r2SCAN+rVV10 run on acetic acid adsorbed on fluorinated bixbyite In2O3(111), with 10.1 F per nm², molecularly adsorbed at 0.56 per nm² (remark: one of several forms of this termination) finished: slab deformation energy = 0.44 eV, distortion energy of the adsorbate, E_dist,ads = 0.24 eV, interaction energy of the strained adsorbate and surface in the distortion/interaction analysis = -2.32 eV, non-local dispersion part of the adsorption energy = -0.27 eV
rev-vdW-DF2 run on adsorbate-free hexagonal-phase La2O3(0001), ordered monolayer of the amine C4H11N (R-NH2 → RNH2*, R = butyl), grafting density 4.99 molecules/nm², 2 per simulation cell finished: number of gauche defects in the tails = 0 per cell, average number of bonds between adsorbate and surface, Nb = 1 per molecule, mean d(N_mol–La_surf) = 2.88 Å
r2SCAN molecular dynamics run on a-InGaZnO4, initially bare, after adding HBr at 1.7 nm⁻², recoil ejection of Br from the surface, single trajectory, Br bonded to 1 surface Ga atom and 0.52 Å lower than the highest atom, given 4.917 eV of kinetic energy along the outward normal, 1.16 nm² supercell, T = 0 K (remark: a learned potential made the glass) finished: ΔE_pot at 176.8 fs = 3.81 eV
r2SCAN run on TiTaN2 [I41/amd], F bound to the N vacancy, F, neighbours: 3×Ta, 3×Ti, 12×N (remark: the real crystal is probably full of vacancies, unlike this ideal one) finished: shortest F-Ta interatomic distance = 2.40 Å, shortest F-Ti interatomic distance = 2.42 Å, shortest F-N interatomic distance = 2.95 Å, distance from F to the nearest ideal N lattice site (vacant) = 0.04 Å
r2SCAN+rVV10 on r2SCAN geometries run on Si-rich a-SiN:H (13% H) containing one added Ag atom, mean over the most stable site of each cell (remark: not checked against measurements; the glass is a bond-switching model; charge or spin leaves the guest in some cells; inside a band) finished: trap level Et − Ev (2+/+) = -0.34 eV
HSE06 run on cubic Sc2O3 [Ia-3], Be migration by the interstitial mechanism, path: the lowest for long-range travel, charge +2 (remark: not checked against measurements) finished: migration barrier = 1.77 eV, volume of migration, defined as +∂Em/∂p = -5.2 Å3, rate of change of the diffusion barrier with equibiaxial tensile strain in the (001) plane, lowest value over orientations = -6 meV/%, biaxial strain sensitivity of the activation energy for migration, (001) plane, tension positive, signed maximum over orientations = 115 meV/%, lowest (signed) strain coefficient of the migration energy among orientations, under uniaxial tension along [110] = -14 meV/%, max. dE_m/dε over orientations (uniaxial stress ∥ [110], tensile ε > 0) = 101 meV/%
rev-vdW-DF2 run on Al(C2H5)F on Al-terminated NiAl(100) finished: net QTAIM charge on the adsorbate = -0.48 e, adsorption-induced work function shift Δφ for a surface area of 1.0 nm² per adsorbate = 0.10 eV, maximum harmonic vibrational wavenumber of the adsorbate = 2981 cm⁻¹
HSE06-D3(BJ)//r2SCAN+rVV10 run on non-crystalline SiO2 with 4.1 surface OH per nm², reaction O-H* + O-AlBr2* → (O)2AlBr* + HBr (later ligand exchange; following O-H* + AlBr3 → O-AlBr2* + HBr; the grafted Al is bonded to one O and one OH of the surface), in-plane supercell area 1.45 nm² (remark: r2SCAN+rVV10 missed its lab check on barriers; one patch of a glass that a learned potential made) finished: activation energy = 1.40 eV
RPBE//rev-vdW-DF2 run on SiHCl2 adsorbed on Si-terminated CoSi2(111) precovered with 0.7 iPr-dad per nm², 1.49 nm² cell, iPr-dad: 1,4-diisopropyl-1,4-diazabutadiene (remark: the same calculation in rev-vdW-DF2 missed its lab check on clean surfaces) finished: E_form (ref. HCl(g), SiH4(g), H2(g)) = -1.86 eV
LAK on r2SCAN geometries run on amorphous ternary oxide containing indium and gallium in a mole ratio of 2 to 1, In atom (bonded to 6 O at 2.07 to 2.49 Å), quenched sample no. 4, free of defects (remark: such values missed their lab check, which had only other elements; a learned potential made the glass) finished: ¹¹⁵In NQCC (C_Q) = -225 MHz
r2SCAN+rVV10 run on a rearranged form of bare monoclinic ZrO2(001), after replacing 0.9 O per nm² by 2 Cl each, 1.07 nm² cell finished: q_Cl from Bader charge analysis, averaged over added Cl with 2 Zr in the first coordination shell = -0.72 e, ⟨d(Cl–Zr)⟩ for added Cl bonded to 2 Zr = 2.648 Å
RPBE//rev-vdW-DF2 run on CH3CHOH adsorbate on Ru(0001) with a preadsorbed chd density of 1.9 nm⁻², 1.59 nm² cell, chd: 1,3-cyclohexadiene (remark: the same calculation in rev-vdW-DF2 missed its lab check on clean surfaces) finished: E_form (ref. CH4(g), H2O(g), H2(g)) = 2.80 eV
LAK on r2SCAN geometries run on amorphous In-Ga-Zn oxide (In:Ga:Zn = 1:3:6), O atom (bonded to 1 In and 3 Zn; 3.10 Å from the defect) at an O vacancy holding two H (charge +2; as one H on metal and a hydroxyl; the missing O was bonded to 4 Zn; nearest metals Zn at 1.8 Å, Zn at 2.1 Å, Zn at 2.7 Å, Zn at 2.9 Å and Ga at 3.5 Å) (remark: such values missed their lab check; a learned potential made the glass) finished: ¹⁷O quadrupolar coupling constant C_Q = -1.60 MHz
G0W0@ωB97X-D3(BJ)//ωB97X-D3(BJ) run on gaseous InMe2(NMe3), name: dimethyl(trimethylamine)indium (remark: not checked against measurements) finished: BE of occupied level 13 (levels counted from the highest, degeneracies grouped) = 16.7 eV, BE of occupied level 14 (levels counted from the highest, degeneracies grouped) = 17.0 eV, BE of occupied level 15 (levels counted from the highest, degeneracies grouped) = 20.5 eV, BE of occupied level 16 (levels counted from the highest, degeneracies grouped) = 20.8 eV, BE of occupied level 17 (levels counted from the highest, degeneracies grouped) = 22.7 eV, BE of occupied level 18 (levels counted from the highest, degeneracies grouped) = 22.9 eV
r2SCAN run on C dangling bond (backed by three Si, a C adatom over a second-layer C) with added Cl near the interface of SiO2 on the polar faces of 4H-SiC, 0.4 Å into the a-SiO2 from interface 1, (0001) Si face of 4H-SiC in contact with SiO2 (remark: one site in one model; the site was built around H, so may be tight; a lower structure may be missing; a nearby site is lower; a lower state of another sort isn't counted; not checked against measurements) finished: binding energy Eb referenced to an isolated Cl atom, positive for a bound state, with the defect charge unchanged at +1 = 0.72 eV
r2SCAN+rVV10 run on isolated slab with 8 metal-atom layers built from bulk ferroelectric Pca21 Hf0.5Zr0.5O2 in the (101) orientation, P ∥ c, alternating Hf/Zr planes, ε_biaxial = -3%, clean (remark: not checked against measurements; it may have no barrier to the lower form; only metastable; the k-mesh can miss a band edge) finished: EA (bulk band edge, positive polar face) = 0.95 eV, bulk-based EA of the negatively polarized surface = 3.44 eV